Calculated properties

orthorhombic InAlN2 [Pna21, no. 33] by a fit to the RPA's screening (on r2SCAN's bands) => inverse screening length μ 1.36 Å⁻¹
Y3AlO6 [Cmc21] by HSE06 hybrid DFT => calculated direct gap E_g^dir 6.24 eV, calculated SOC-corrected band gap 6.10 eV, ρ 4.98 g/cm3, signed distance to the hull of all other phases (positive above) 18 meV/atom
rhombohedral ZrSn(BO3)2 [R-3, no. 148] by the Bethe-Salpeter equation (on r2SCAN's bands) => E_b^BSE (lowest singlet exciton) 0.655 eV, ΔE_ST 476.9 meV, oscillator strength of the first bright exciton along its strongest polarization direction 5.68 per nm³, total oscillator strength of the lowest bright exciton 3.79 per nm³, energy of the first non-dark singlet exciton relative to the lowest singlet 0.000 meV, first bright exciton energy above S_1 0.000 meV
orthorhombic InGa2N3 [Cmc21, no. 36] by r2SCAN with the gap of HSE06, with independent particles => Im(ñ) of the film at 248 nm 0.39, refractive index n of the film at 248 nm 2.62
tetragonal KCuZnTe2 [I-4m2, no. 119] by HSE06 hybrid DFT => formation energy per atom -0.69 eV per atom
hexagonal Tc3Co [P63/mmc, no. 194] by r2SCAN meta-GGA => modulus of elasticity in shear 158 GPa, modulus of elasticity 403 GPa
Ti3TeS5 [P3m1] by r2SCAN+rVV10 => ω_p,mid/ω_p,max (principal values) 1, solar absorptance of a flat surface 60 %
cubic Be4TeO7 [F-43m, no. 216] by r2SCAN meta-GGA => phonon thermal conductivity κ_ph in the direction where it is highest, from the Boltzmann equation with r2SCAN at room temperature 68.00 W/(m K)